Calculated properties

r²SCAN gives YTh (#166) a net magnetic moment μ of 0.00 Bohr magnetons per atom.
r2SCAN+rVV10 gives K2PtBi2 (#63) a net magnetic moment μ of 0.00 Bohr magnetons per atom.
r²SCAN gives Hg2SnS4 (#82) a net magnetic moment μ of 0.00 Bohr magnetons per atom.
optB86b-vdW gives Zn5Se4I2 (#115) a net magnetic moment μ of 0.00 Bohr magnetons per atom.
r²SCAN gives chalcopyrite BeCN2 (I-42d) a net magnetic moment μ of 0.00 Bohr magnetons per atom.
r²SCAN predicts that BaCuH3 (#221) has a net magnetic moment μ of 0.00 Bohr magnetons per atom.
r²SCAN gives Sr3O(O2)2 (#12) a net magnetic moment μ of 0.00 Bohr magnetons per atom.
r2SCAN+rVV10 gives SnGeRu2Se2 (#6) a net magnetic moment μ of 0.00 Bohr magnetons per atom.
GGA-PBEsol gives La6MgGe (#225) a net magnetic moment μ of 0.00 Bohr magnetons per atom.
r2SCAN+D4 gives Cu2ZrCl6 (#147) a net magnetic moment μ of 0.00 Bohr magnetons per atom.
r²SCAN gives YAg2ScF12 (#2) a net magnetic moment μ of 0.00 Bohr magnetons per atom.
r²SCAN gives Ca2AgAuSb2 (#26) a net magnetic moment μ of 0.00 Bohr magnetons per atom.
r²SCAN gives BiPO4 (I41/amd) a net magnetic moment μ of 0.00 Bohr magnetons per atom.
r2SCAN+rVV10 gives K2SrP6 (P6/mmm) a net magnetic moment μ of 0.00 Bohr magnetons per atom.
r²SCAN gives SrIBrF (#12) a net magnetic moment μ of 0.00 Bohr magnetons per atom.
r²SCAN gives BaPt (#221) a net magnetic moment μ of 0.00 Bohr magnetons per atom.
r2SCAN+rVV10 gives K5Sb3 (Cmcm) a net magnetic moment μ of 0.00 Bohr magnetons per atom.
r²SCAN predicts that Li2PoO3 (C2/c) has a net magnetic moment μ of 0.00 Bohr magnetons per atom.
r²SCAN gives Sr2Pd2Al (#43) a net magnetic moment μ of 0.00 Bohr magnetons per atom.
rev-vdW-DF2 gives PbBi2PdSe4 (#166) a net magnetic moment μ of 0.00 Bohr magnetons per atom.
r²SCAN gives YRhSi (Pnma) a net magnetic moment μ of 0.00 Bohr magnetons per atom.
HSE gives BaHgAsH (#156) a net magnetic moment μ of 0.00 Bohr magnetons per atom.
r²SCAN gives MgAlSiN3 (#9) a net magnetic moment μ of 0.00 Bohr magnetons per atom.
r²SCAN predicts that K3TeO4F (#215) has a net magnetic moment μ of 0.00 Bohr magnetons per atom.
r²SCAN predicts that Ce4Rh3 (#220) (remark: the magnetic order is undecided) has a net magnetic moment μ of 0.49 Bohr magnetons per atom.
HSE gives ZnBe4S5 (#36) a net magnetic moment μ of 0.00 Bohr magnetons per atom.
r²SCAN predicts that TlPo (#225) has a net magnetic moment μ of 0.00 Bohr magnetons per atom.
r²SCAN predicts that Ru2RhB4 (R-3m) has a net magnetic moment μ of 0.00 Bohr magnetons per atom.
PBE+D3 gives NbO2Cl (Pnma) a net magnetic moment μ of 0.00 Bohr magnetons per atom.
r²SCAN predicts that La2TaON3 (I4mm) has a net magnetic moment μ of 0.00 Bohr magnetons per atom.
HSE predicts that Mg4ScPS4 (#65) has a net magnetic moment μ of 0.00 Bohr magnetons per atom.
GGA-PBE predicts that SrYbIn2Sn2 (#187) has a net magnetic moment μ of 0.00 Bohr magnetons per atom.